First-principles data

| crystal | case | method | remark | result |
|---|---|---|---|---|
| gaseous InH2(AsH3) | name: (arsine)dihydridoindium | binary-encounter-Bethe (BEB) theory on G0W0 levels//ωB97X-D3(BJ) | this method missed its lab check | total electron-impact ionization cross section at the peak 11.3 Å² |
| gaseous SiF4(NMe3) | name: tetrafluoro(trimethylamine)silicon | binary-encounter-Bethe (BEB) theory on Hartree-Fock orbitals with an ωB97M-V threshold | this method missed its lab check | total electron-impact ionization cross section at the peak 15.0 Å² |
| gaseous Si(NH3) | name: amminesilicon | binary-encounter-Bethe (BEB) theory on G0W0 levels//ωB97X-D3(BJ) | this method missed its lab check | total electron-impact ionization cross section at the peak 8.67 Å² |
| gaseous Te(SiH3)Cl | name: chloro(silyl)tellurium | binary-encounter-Bethe (BEB) theory on Hartree-Fock orbitals with an ωB97M-V threshold | this method missed its lab check | total electron-impact ionization cross section at the peak 12.6 Å² |
| gaseous Si(OtBu) | name: (tert-butoxo)silicon | binary-encounter-Bethe (BEB) theory on G0W0 levels//ωB97X-D3(BJ) | this method missed its lab check | total electron-impact ionization cross section at the peak 16.9 Å² |
| gaseous RhF2Cl | name: chlorodifluororhodium | binary-encounter-Bethe (BEB) theory on G0W0 levels//ωB97X-D3(BJ) | not checked against measurements | total electron-impact ionization cross section at the peak 10.7 Å²; peak position of the electron-impact ionization cross section 92 eV |
| gaseous ScOCl | name: chlorooxoscandium | binary-encounter-Bethe (BEB) theory on G0W0 levels//ωB97X-D3(BJ) | not checked against measurements | total electron-impact ionization cross section at the peak 9.44 Å²; peak position of the electron-impact ionization cross section 74 eV |
| gaseous SiH3(NC4H8) | name: (pyrrolidino)silane | binary-encounter-Bethe (BEB) theory on G0W0 levels//ωB97X-D3(BJ) | this method missed its lab check | total electron-impact ionization cross section at the peak 17.7 Å² |
| gaseous AsN | name: arsenic mononitride | binary-encounter-Bethe (BEB) theory on Hartree-Fock orbitals with an ωB97M-V threshold | this method missed its lab check | total electron-impact ionization cross section at the peak 5.50 Å² |
| gaseous AlO(OH) | name: hydroxooxoaluminium | binary-encounter-Bethe (BEB) theory on G0W0 levels//ωB97X-D3(BJ) | this method missed its lab check | total electron-impact ionization cross section at the peak 6.89 Å² |
| gaseous YCl3(NMe3) | name: trichloro(trimethylamine)yttrium | binary-encounter-Bethe (BEB) theory on Hartree-Fock orbitals with an ωB97M-V threshold | not checked against measurements | total electron-impact ionization cross section at the peak 22.6 Å²; peak position of the electron-impact ionization cross section 74 eV |
| gaseous HfH2F | name: fluorodihydridohafnium | binary-encounter-Bethe (BEB) theory on G0W0 levels//ωB97X-D3(BJ) | not checked against measurements; a structure keeps a stray imaginary mode | total electron-impact ionization cross section at the peak 7.06 Å²; peak position of the electron-impact ionization cross section 70 eV |
| gaseous InCl3(OH2) | name: aquatrichloroindium | binary-encounter-Bethe (BEB) theory on Hartree-Fock orbitals with an ωB97M-V threshold | this method missed its lab check | total electron-impact ionization cross section at the peak 15.0 Å² |
| gaseous SiCl3 | name: silicon trichloride | binary-encounter-Bethe (BEB) theory on G0W0 levels//ωB97X-D3(BJ) | this method missed its lab check | total electron-impact ionization cross section at the peak 13.0 Å² |
| gaseous GeH(OH)2 | name: hydridodihydroxogermanium | binary-encounter-Bethe (BEB) theory on Hartree-Fock orbitals with an ωB97M-V threshold | this method missed its lab check | total electron-impact ionization cross section at the peak 6.89 Å² |
| gaseous SiEt(NMe2)3 | name: tris(dimethylamino)(ethyl)silane | binary-encounter-Bethe (BEB) theory on Hartree-Fock orbitals with an ωB97M-V threshold | this method missed its lab check | total electron-impact ionization cross section at the peak 31.5 Å² |